Calculated properties

LiScTiRuO6 (P21)
functional: DFT-r2SCAN
mean bond length at the Ti site for 6-fold coordination: 1.979 Å
mean bond length at the Ru site for 6-fold coordination: 1.990 Å

Zr2TiPt4Si4 (Immm)
functional: DFT-r2SCAN
mean bond length at the Ti site for 6-fold coordination: 2.846 Å

ordered Hf₀.₅Ti₀.₅Pd₂O₆ (C2/m)
functional: DFT-HSE06
mean bond length at the Ti site for 6-fold coordination: 2.001 Å
mean bond length at the Hf site for 6-fold coordination: 2.066 Å